Simulation summary

With r2SCAN, we obtain for Pt3Au2 intermetallic [P-3m1, no. 164] (biaxially strained by +3% in the (11-20) plane) a (11-20) out-of-plane strain of -2.469 %. Calculations on LiRuF6 (lithium ruthenium fluoride) [P312, no. 149] (biaxially strained by +3% in the (11-20) plane) with HSE06 yield a (11-20) out-of-plane strain of -1.544 %. With HSE06, we obtain for MgZn3Se3Te [P3m1] (+0.5% biaxial strain in the (11-20) plane) a (11-20) out-of-plane strain of -0.407 %. With HSE06, we obtain for SiC [P3m1, no. 156] (biaxially strained by +3% in the (11-20) plane) a (11-20) out-of-plane strain of -0.766 %. Calculations on LN-type ZnSnO3 (biaxially strained by +2% in the (11-20) plane) with r2SCAN yield a (11-20) out-of-plane strain of -1.692 %. With r2SCAN, we obtain for wurtzite BeS [P63mc, no. 186] (biaxially strained by +0.75% in the (11-20) plane) a (11-20) out-of-plane strain of -0.341 %. Calculations on Ga3AlPAs3 [R3m] (+1.2% biaxial strain in the (11-20) plane) with HSE06 yield a (11-20) out-of-plane strain of -0.602 %. With r2SCAN, we obtain for MoP [P-6m2] (-2% biaxial strain in the (11-20) plane) a (11-20) out-of-plane strain of 1.682 %. With r2SCAN, we obtain for CdGa4Bi4Te [R3m] (+3% biaxial strain in the (11-20) plane) a (11-20) out-of-plane strain of -1.907 %. With r2SCAN, we obtain for TaW4 intermetallic [R-3m, no. 166] (biaxially strained by -1% in the (11-20) plane) a (11-20) out-of-plane strain of 0.879 %. With HSE06, we obtain for SrVF6 (strontium vanadium fluoride) [R-3m, no. 166] (biaxially strained by +1% in the (11-20) plane) a (11-20) out-of-plane strain of -1.868 %. With HSE06, we obtain for cinnabar HgTe (biaxially strained by -2% in the (11-20) plane) a (11-20) out-of-plane strain of 0.838 %. With HSE06, we obtain for ZnTe [P6422] (-2.4% biaxial strain in the (11-20) plane) a (11-20) out-of-plane strain of 1.988 %. Calculations on InGa3As2Sb2 [R3m, no. 160] (biaxially strained by +1.5% in the (11-20) plane) with r2SCAN yield a (11-20) out-of-plane strain of -0.869 %. With r2SCAN, we obtain for delta-Pd2Al3 [P-3m1, no. 164] (biaxially strained by -1% in the (11-20) plane) a (11-20) out-of-plane strain of 0.765 %. With r²SCAN+rVV10, we obtain for GeBi2SeTe3 [R3m, no. 160] (biaxially strained by +2.4% in the (11-20) plane) a (11-20) out-of-plane strain of -1.239 %. With r2SCAN, we obtain for MgAgCl3 (magnesium silver chloride) [P-31m, no. 162] (biaxially strained by +2.4% in the (11-20) plane) a (11-20) out-of-plane strain of -1.566 %. Calculations on ZnS [P3m1] (+1% biaxial strain in the (11-20) plane) with r2SCAN yield a (11-20) out-of-plane strain of -0.744 %. Calculations on InGa2Al3Sb6 (indium gallium aluminum antimonide) [P3m1, no. 156] (biaxially strained by -2% in the (11-20) plane) with r2SCAN yield a (11-20) out-of-plane strain of 1.299 %. With r2SCAN, we obtain for wurtzite MgSe (biaxially strained by +0.75% in the (11-20) plane) a (11-20) out-of-plane strain of -0.735 %. Calculations on Mg2Zn3STe4 [R3m] (+1.5% biaxial strain in the (11-20) plane) with r2SCAN yield a (11-20) out-of-plane strain of -1.038 %. Calculations on InAuNiSn intermetallic [P3m1, no. 156] (biaxially strained by +1.5% in the (11-20) plane) with r2SCAN yield a (11-20) out-of-plane strain of -1.941 %. With HSE06, we obtain for Zn2STe [P3m1, no. 156] (biaxially strained by -1.2% in the (11-20) plane) a (11-20) out-of-plane strain of 0.975 %. With r2SCAN, we obtain for Ga3AlP2As2 [R3m, no. 160] (biaxially strained by +1% in the (11-20) plane) a (11-20) out-of-plane strain of -0.502 %. With r2SCAN, we obtain for Sc2PBi [P63/mmc] (+1% biaxial strain in the (11-20) plane) a (11-20) out-of-plane strain of -1.077 %. Calculations on wurtzite BeTe (biaxially strained by +1.5% in the (11-20) plane) with r2SCAN yield a (11-20) out-of-plane strain of -0.634 %. Calculations on wurtzite BeSe (biaxially strained by +1.5% in the (11-20) plane) with r2SCAN yield a (11-20) out-of-plane strain of -0.665 %. With r2SCAN, we obtain for delafossite YCuO2 [R-3m, no. 166] (biaxially strained by -2% in the (11-20) plane) a (11-20) out-of-plane strain of 1.796 %. With PBEsol, we obtain for corundum V2O3 (biaxially strained by +1% in the (11-20) plane) a (11-20) out-of-plane strain of -0.977 %. With r2SCAN, we obtain for W2MoGeC4 [P3m1] (+1% biaxial strain in the (11-20) plane) a (11-20) out-of-plane strain of -1.050 %. With r2SCAN, we obtain for Pt7Ni2 intermetallic [P-31m, no. 162] (biaxially strained by +2.4% in the (11-20) plane) a (11-20) out-of-plane strain of -2.156 %. Calculations on CsRbLiRhBr6 [P3m1, no. 156] (biaxially strained by +1.5% in the (11-20) plane) with r2SCAN yield a (11-20) out-of-plane strain of -0.542 %.